With DFT-r2SCAN, we obtain for the C11b MoSi2(110) / 7 atomic planes of Ti-terminated rock-salt TiN(111) / C11b MoSi2(110) junction (listed from the bottom up, matched at 3:7:3 surface cells, strained by up to 0.8%, each crystal's close-packed rows turned from the last one's by 19° then 19°) (remark: an idealized interface) a net charge per unit area of the bottom MoSi$_{2}$ from Bader analysis of -6.1 e/nm², a σ$_{Bader}$(TiN) of 12.3 e/nm² and a Bader-partitioned net charge per unit area of the upper MoSi$_{2}$ of -6.1 e/nm².